Computed values

CsF6FeSc (Imma)
functional: PBE+U
maximum spin magnetic moment on a single atom: 3.780 Bohr magnetons

AlCl2CrO2 (Pmm2), +3% strain applied along the [010] axis
functional: HSE06
maximum spin magnetic moment on a single atom: 2.936 Bohr magnetons

O6RuSnSr2 (I4/m), under an applied pressure of 2.5 GPa
functional: PBEsol
remark: doubtful
maximum spin magnetic moment on a single atom: 1.044 Bohr magnetons

Ca2CoF6 (Cmce)
functional: r2SCAN
maximum spin magnetic moment on a single atom: 2.750 Bohr magnetons

CoFeLa2O6 (P21/c)
functional: PBE+U
maximum spin magnetic moment on a single atom: 4.170 Bohr magnetons

FeO5SrY2 (P4/mbm)
functional: r2SCAN
maximum spin magnetic moment on a single atom: 3.550 Bohr magnetons

CaMnO3 (Pnma)
functional: revPBE
remark: not the ground state
maximum spin magnetic moment on a single atom: 2.764 Bohr magnetons
lab value: ordered moment = 2.75 μB (orthorhombic perovskite, for Mn)

Cu8LaMg2Ni (P63/mmc)
functional: PBE
maximum spin magnetic moment on a single atom: 0.000 Bohr magnetons